According to SevenNet-l3i5 (machine-learned potential), Co₂Mg₁₁ in No. 217 has a bulk modulus of 46 GPa.

At the PBEsol level, AlGa2P2As in I-4m2 shows a bulk modulus of 80 GPa.

According to PET-MAD-S 1.6 (machine-learned potential), InBSb₂ in No. 115 has a bulk modulus of 62 GPa.

According to PET-OMat-S (machine-learned potential), VFeSb in No. 216 (at the lattice parameters of NbFeSb) has a bulk modulus of 100 GPa.

According to r2SCAN, rock salt HfN has a bulk modulus of 292 GPa. In the lab, it shows a bulk modulus of 306 GPa (rock salt).

At the PET-OMat-S (machine-learned potential) level, CoCu in No. 59 shows a bulk modulus of 166 GPa.

At the PET-OMat-S (machine-learned potential) level, RuCuNi in No. 156 shows a bulk modulus of 198 GPa.

According to PET-MAD-S 1.6 (machine-learned potential), simple cubic Bi in No. 221 has a bulk modulus of 46 GPa. Experimentally, Bi (I, R-3m) has a bulk modulus of 31.5 GPa.

According to PET-OMAD-S (machine-learned potential), rock-salt TiN in Fm-3m has a bulk modulus of 284 GPa. As measured, it has a bulk modulus of 277 GPa.

At the MACE-MPA-0 (machine-learned potential) level, Mn₂Au₃Ni₃ in No. 115 shows a bulk modulus of 148 GPa.

According to PET-OMat-S (machine-learned potential), Pb₂CGe in No. 8 has a bulk modulus of 40 GPa.

At the PET-OMat-S (machine-learned potential) level, Si₈C₅Ge₃ in No. 8 shows a bulk modulus of 128 GPa.

According to EAM (force field), Fe4Co3Pt in Im-3m has a bulk modulus of 219 GPa.

At the WC level, PdMg in No. 123 shows a bulk modulus of 103 GPa.

At the PBE level, CdSnS₂ in No. 166 shows a bulk modulus of 62 GPa.

At the SevenNet-l3i5 (machine-learned potential) level, Al₃BiAs₂O₁₂ in No. 5 shows a bulk modulus of 27 GPa.

At the PBE level, Sc₂InAlO₆ in No. 146 shows a bulk modulus of 176 GPa.

According to PET-OMAD-S (machine-learned potential), Cs₂CuAsBr₆ in No. 123 has a bulk modulus of 29 GPa.

At the LDA level, CdGe2Br6 in P-3m1 shows a bulk modulus of 24 GPa.

At the PBEsol level, fcc Co shows a bulk modulus of 240 GPa. Measurements on it find a bulk modulus of 187 GPa (fcc).

At the PET-OMAD-S (machine-learned potential) level, Ti₄V₃N₇ in No. 12 shows a bulk modulus of 273 GPa.

At the PET-OMat-S (machine-learned potential) level, CeIrAs in P63/mmc shows a bulk modulus of 125 GPa.

According to PET-OMat-S (machine-learned potential), LiCrS₂ in No. 12 has a bulk modulus of 60 GPa.

At the PBEsol level, Mg2BiSb3O12 in Cmm2 shows a bulk modulus of 162 GPa.